Calculated properties

A substitutional arsenic impurity at the tellurium site (AsTe) (site 1 of 2) in Zr₃SSe₃Te₂ (space group P3m1) (1 out of 8) was studied in rVV10, where its substitution energy equals 0.94 eV.
La2PoTe (space group P4/mmm) was studied in DFT (r2SCAN), where its calculated density equals 7.191 g/cm^3, its avg. NN distance r_NN equals 3.286 Å, its mean Po–neighbor distance (6 nearest neighbors) equals 3.286 Å and its mean Te–neighbor distance (6 nearest neighbors) equals 3.286 Å.
Hf substituting for Ti in ZrTi2H4 (space group Fd-3m) (1 in 16) was studied in DFT (LDA) (remark: doubtful: it includes the strain energy of another functional's geometry), where its substitution energy equals 0.36 eV.
A free-standing 2D crystal of SiP (silicon phosphide) (space group R3m) (1 layer thick) was studied in HSE12, where its ionization energy equals 6.60 eV.
Within HISS, Cu₃AsSe₄ (space group I4̄2m) is found to have a density of states within about 0.4 eV of the Fermi energy of 0.007 states/eV per atom.
Within SCAN+rVV10, the (100) surface of FePt2Ga (space group I4/mmm) (3.9 Å film) is found to have a density of states within about 0.2 eV of the Fermi energy of 0.748 states/eV per atom and a max. atomic spin moment m_s of 3.427 μB.
Within hybrid DFT (HSE06), a neutral fluorine vacancy (VF) in NiRhF₆ (space group P312) (pure-element reservoirs, 24-atom supercell) (remark: doubtful: it includes the strain energy of another functional's geometry) is found to have a formation energy E_f of 2.81 eV.
Within hybrid DFT (HSE06), a substitutional titanium impurity at the tellurium site (TiTe) (4-fold site) in Ga₂Te₅ (digallium pentatelluride) (space group I4/m) (1 out of 40) is found to have a substitution energy of -1.02 eV.